Simulation summary

A thin film exposing the (112̄0) face of ThCd₂ (with a thickness of about 8 Å) was studied in DFT-PBEsol, where its a-axis lattice constant equals 3.376 Å, its unit cell dimension b equals 8.674 Å, its mean nearest-neighbor separation equals 3.052 Å and its height difference Δz between the highest and lowest atoms equals 5.293 Å.